{"formula": "As vacancy complexed with 2 F near the Al2O3/As-terminated In0.5Ga0.5As(001) heterointerface", "case": "top interface Al2O3/In0.5Ga0.5As(001) with As termination, no. 1, 1.1 Å on the In0.5Ga0.5As side", "xc": "HISS", "remark": "one site in one model; one charge is only metastable; the same calculation in HSE06 missed its lab check", "thermodynamic charge-state transition energy (+1/0) from the valence band top of In0.5Ga0.5As [eV]": 1.19, "thermodynamic charge-state transition energy (+1/-1) from the valence band top of In0.5Ga0.5As [eV]": 1.04, "thermodynamic charge-state transition energy (0/-1) from the valence band top of In0.5Ga0.5As [eV]": 0.89}